Calculated properties

With ωB97M-V/SMD//B3LYP-D4, we obtain for the aqueous cleavage of the Sn-O bond of Sn(OH)3-OZn(OH)(H2O)2 (a cluster model of an oxide of In, Ga, Zn or Sn, such as IGZO or ITO) by H3PO4 (3 further explicit waters, etchant at 1 mol/L, a path on which the metal first binds the new group) (remark: this method missed its lab check; no saddle was found, so a constrained structure stands in for it; includes the metal's uptake of water; the metal may hold too few waters; forms with a further bridge, which can be much lower, were left out) an electronic energy of the first transition state (Sn-O bond formation) relative to the separated reactants of -177.2 kJ/mol.